[r²SCAN+rVV10] bare Mo(110), reaction MoCl5 → MoCl4* + Cl* at a full inhibitor layer of phenol (bound by phenol → C6H5O* + ½ H2; 2.6 per nm²), 1.54 nm² cell: Bader charge of the reacting Cl atom at the transition state = -0.66 e